DFT results

Calculations on the reaction Mo(C6H6)2* + O* → Mo(C6H6)* + cyclo[CH(O)CHCHCHCHCH]* on Mo(321) with harmonic transition-state theory on rev-vdW-DF2 (remark: this method missed its lab check on barriers; a much lower path may exist; only an estimate, as no saddle converged) yield a log10 of the forward rate constant in s⁻¹ (200 °C, per site at unit coverages) of -7.8, a log10 of the forward rate constant in s⁻¹ (300 °C, per site at unit coverages) of -4.1, a log10 of the forward rate constant in s⁻¹ (400 °C, per site at unit coverages) of -1.5 and a log10 of the backward rate constant in s⁻¹ (300 °C, per site at unit coverages) of 0.2.

Calculations on the reaction Ir(MeCp)(cod)* + O* → Ir(cyclo[C(CH2)CHCHCHCH])(cod)* + OH* on Ir(211) (cod: 1,5-cyclooctadiene) with harmonic transition-state theory on optB88-vdW//rev-vdW-DF2 (remark: the same calculation in rev-vdW-DF2 missed its lab check on barriers) yield a log10 of the forward rate constant in s⁻¹ (200 °C, per site at unit coverages) of -2.9, a log10 of the forward rate constant in s⁻¹ (300 °C, per site at unit coverages) of -0.2, a log10 of the forward rate constant in s⁻¹ (400 °C, per site at unit coverages) of 1.7 and a log10 of the backward rate constant in s⁻¹ (300 °C, per site at unit coverages) of -5.3.

Calculations on CF₃C(O)O* → CF₃CO* + O* on Rh(211) with harmonic transition-state theory on r2SCAN+rVV10//rev-vdW-DF2 (remark: the same calculation in rev-vdW-DF2 missed its lab check on barriers; the slab's lower magnetic state isn't used) yield a log10 of the forward rate constant in s⁻¹ (200 °C) of 0.6, a log10 of the forward rate constant in s⁻¹ (300 °C) of 2.6, a log10 of the forward rate constant in s⁻¹ (400 °C) of 4.1 and a log10 of the backward rate constant in s⁻¹ (300 °C, per site at unit coverages) of 3.9.

With harmonic transition-state theory on r2SCAN+rVV10//rev-vdW-DF2, we obtain for CH₂C(C)C(CH₃)CO* → CHC(C)C(CH₃)CO* + H* on Ru(101̄5) (remark: the same calculation in rev-vdW-DF2 missed its lab check on barriers; the barrier may be far too high, as the path may not begin at the reactant's lowest pose) a log10 of the forward rate constant in s⁻¹ (200 °C) of 4.4, a log10 of the forward rate constant in s⁻¹ (300 °C) of 6.1, a log10 of the forward rate constant in s⁻¹ (400 °C) of 7.3 and a log10 of the backward rate constant in s⁻¹ (300 °C, per site at unit coverages) of 6.1.

With harmonic transition-state theory on rev-vdW-DF2, we obtain for the elementary step Ta(HCl)(NH₂)Cl₃(ad) → Ta(NH₂)Cl₃(ad) + HCl(ad) on ε-TaN(101̄1) terminated by N atoms (remark: this method missed its lab check on barriers; freeing the products takes more than this barrier; no saddle, and the path may rise further; a reactant or product has no intact minimum) a log10 of the forward rate constant in s⁻¹ (200 °C) of 12.3, a log10 of the forward rate constant in s⁻¹ (300 °C) of 12.3 and a log10 of the forward rate constant in s⁻¹ (400 °C) of 12.3.

With harmonic transition-state theory on RPBE//rev-vdW-DF2, we obtain for dissociation of adsorbed AlH₂I into AlH₂* and I* on Al-terminated Al₃Ta(110) a log10 of the forward rate constant in s⁻¹ (200 °C) of 7.3, a log10 of the forward rate constant in s⁻¹ (300 °C) of 8.3, a log10 of the forward rate constant in s⁻¹ (400 °C) of 9.1, a log10 of the backward rate constant in s⁻¹ (300 °C, per site at unit coverages) of 11.1 and a log10 of the reaction probability per collision from the gas (300 °C) of 0.0.

Calculations on the reaction SiCl* → Cl* + Si* on Si/Ti-terminated C54-TiSi2(131) (axes a < b < c) with harmonic transition-state theory on r2SCAN+rVV10//rev-vdW-DF2 (remark: the same calculation in rev-vdW-DF2 missed its lab check on barriers; the saddle is mainly another motion than the bond's breaking) yield a log10 of the forward rate constant in s⁻¹ (200 °C) of 12.0, a log10 of the forward rate constant in s⁻¹ (300 °C) of 12.0, a log10 of the forward rate constant in s⁻¹ (400 °C) of 12.0 and a log10 of the backward rate constant in s⁻¹ (300 °C, per site at unit coverages) of 3.3.

Calculations on the elementary step TiCl₄* + AlH₃* → AlH₃Cl* + TiCl₃* on Al-terminated Al₃Ti(110) with harmonic transition-state theory on rev-vdW-DF2 (remark: this method missed its lab check on barriers) yield a log10 of the forward rate constant in s⁻¹ (200 °C, per site at unit coverages) of 6.2, a log10 of the forward rate constant in s⁻¹ (300 °C, per site at unit coverages) of 7.3, a log10 of the forward rate constant in s⁻¹ (400 °C, per site at unit coverages) of 8.0 and a log10 of the backward rate constant in s⁻¹ (300 °C, per site at unit coverages) of 8.4.